When an O atom (neighbours Ga at 2.01 Å (which has 5 O), Ga at 2.02 Å (5 O), In at 2.10 Å (4 O), In at 2.25 Å (5 O); 3.41 Å from the defect) at an O vacancy (charge +1; the missing O was bonded to 1 In, 1 Ga and 1 Zn; nearest metals Ga at 1.7 Å, Zn at 2.0 Å, In at 2.1 Å, In at 3.2 Å and Zn at 3.5 Å) in amorphous mixed oxide of indium, gallium and zinc in the atomic proportions 2:3:1 is calculated with HSE06 on r²SCAN geometries (remark: not checked against measurements; a learned potential made the glass; this form is never the stable one in HSE06), the isotropic component of the ¹⁷O hyperfine tensor is -49.8 MHz, the ¹⁷O hyperfine principal value (smallest in magnitude) is -40.0 MHz, the principal ¹⁷O hyperfine coupling constant of intermediate magnitude is -40.2 MHz and the largest-magnitude principal value of the ¹⁷O hyperfine tensor is -69.2 MHz. We ran LAK on r²SCAN geometries on an O atom (bonded to 2 Ga; to 3 Ga without the defect; 2.01 Å from the defect) at an O vacancy (charge +2; the missing O was bonded to 4 Ga; nearest metals Ga at 2.2 Å, Ga at 2.2 Å, Ga at 2.5 Å, Ga at 2.7 Å and Ga at 3.5 Å) in amorphous In-Ga-O with In:Ga = 1:5 (remark: such values missed their lab check; a learned potential made the glass) and found that its C_Q(¹⁷O) is 5.29 MHz. We ran r²SCAN ΔSCF on an O atom (neighbours Ga at 1.86 Å (which has 4 O), Zn at 1.96 Å (3 O), Zn at 2.08 Å (4 O), In at 2.16 Å (5 O); 2.44 Å from the defect) at an O vacancy holding two H (charge 0; as two H on metals; the missing O was bonded to 2 In and 2 Zn; nearest metals Zn at 1.9 Å, In at 2.2 Å, Zn at 2.5 Å, In at 2.5 Å and Zn at 3.0 Å) in amorphous In-Ga-Zn oxide (In:Ga:Zn = 3:1:1) (remark: not checked against measurements; a learned potential made the glass) and found that its O 1s XPS binding energy shift vs. the mean over O atoms in the defect-free film is 0.85 eV. We ran PBEsol on (211)-oriented Mo and found that its E_vac − EF is 4.2 eV.